DFT-r2SCAN gives TaPd7 (114) [I4/mmm] (slab: large) an adsorption energy of O by r2SCAN of -0.89 eV, an adsorption energy of CO by r2SCAN of -1.94 eV and an adsorption energy of O less that of CO by r2SCAN of 1.053 eV.
DFT-r2SCAN predicts that SrAl4 (112) [I4/mmm] has an adsorption energy of O by r2SCAN of -2.092 eV.
DFT-r2SCAN predicts that GdNi4B (0001) [P6/mmm] has an adsorption energy of O by r2SCAN of -1.41 eV, an adsorption energy of C by r2SCAN of 1.59 eV and an adsorption energy of C less that of O by r2SCAN of 3.006 eV.
DFT-r2SCAN predicts that Fe7Ni5 (201) [Cmmm] has an adsorption energy of O by r2SCAN of -1.096 eV.
DFT-r2SCAN predicts that IrGeAs (100) [P21/c] has an adsorption energy of O by r2SCAN of 0.75 eV, an adsorption energy of N by r2SCAN of 1.14 eV and an adsorption energy of N less that of O by r2SCAN of 0.395 eV.
DFT-r2SCAN predicts that Li2CuO2 (011) [Immm] has an adsorption energy of O by r2SCAN of 2.87 eV, an adsorption energy of OH by r2SCAN of 0.24 eV and an adsorption energy of O less that of OH by r2SCAN of 2.63 eV.
DFT-r2SCAN gives FeSiB (151) [Cmcm] (slab: large) an adsorption energy of O by r2SCAN of -1.383 eV.
DFT-r2SCAN gives FeTe2 (211) [Pa-3] an adsorption energy of O by r2SCAN of 0.874 eV, an adsorption energy of OOH by r2SCAN of 3.30 eV and an adsorption energy of O less that of OOH by r2SCAN of -2.42 eV.
DFT-r2SCAN predicts that the (001) surface of Co3RuGa4 [Pmmm] has an adsorption energy of O by r2SCAN of -0.026 eV.
DFT-r2SCAN gives Th2S3 (101) [Pnma] an adsorption energy of O by r2SCAN of -3.25 eV, an adsorption energy of OH by r2SCAN of -2.76 eV and an adsorption energy of O less that of OH by r2SCAN of -0.48 eV.
DFT-r2SCAN gives BaAg2Al3 (10-10) [P6/mmm] an adsorption energy of O by r2SCAN of -2.141 eV.
DFT-r2SCAN predicts that Ni2In-type MnNiGa (0001) (slab: large) has an adsorption energy of O by r2SCAN of -0.753 eV.
DFT-r2SCAN gives the (111) surface of Fe3PtN [Pm-3m] (slab: large) an adsorption energy of O by r2SCAN of -1.435 eV.
DFT-r2SCAN gives HfNbB2 (001) [Amm2] (slab: large) an adsorption energy of O by r2SCAN of -2.212 eV.
DFT-r2SCAN predicts that RuIr4 (121) [I4/m] (slab: large) has an adsorption energy of O by r2SCAN of 0.38 eV.
DFT-r2SCAN predicts that Sr2Cu3O5 (111) [Cmmm] has an adsorption energy of O by r2SCAN of 1.50 eV.
DFT-r2SCAN gives Mn2Pd5Au5 (31-3) [C2/m] (slab: large) an adsorption energy of O by r2SCAN of 1.22 eV.
DFT-r2SCAN gives Ta4CoC2 (130) [Cmcm] an adsorption energy of O by r2SCAN of -2.726 eV.
DFT-r2SCAN predicts that Ti2TaMo2 (11-20) [R-3m] has an adsorption energy of O by r2SCAN of -3.24 eV, an adsorption energy of N by r2SCAN of -2.80 eV and an adsorption energy of N less that of O by r2SCAN of 0.437 eV.
DFT-r2SCAN predicts that La3Ni3Sb4 (110) [I-43d] has an adsorption energy of O by r2SCAN of -1.42 eV, an adsorption energy of C by r2SCAN of 2.98 eV and an adsorption energy of C less that of O by r2SCAN of 4.40 eV.
DFT-r2SCAN predicts that MnFeCo2 (110) [Fm-3m] (slab: large) has an adsorption energy of O by r2SCAN of -1.021 eV.
DFT-r2SCAN predicts that Rh4Pt [Immm] has an adsorption energy of O by r2SCAN of 0.24 eV, an adsorption energy of CO by r2SCAN of -2.20 eV and an adsorption energy of O less that of CO by r2SCAN of 2.438 eV.
DFT-r2SCAN gives KPd2Hg3 (10-10) [P6/mmm] (slab: large) an adsorption energy of O by r2SCAN of 1.56 eV.
DFT-r2SCAN predicts that FeIr3 (112) [I4/mmm] has an adsorption energy of O by r2SCAN of 0.27 eV, an adsorption energy of N by r2SCAN of -0.74 eV and an adsorption energy of N less that of O by r2SCAN of -1.018 eV.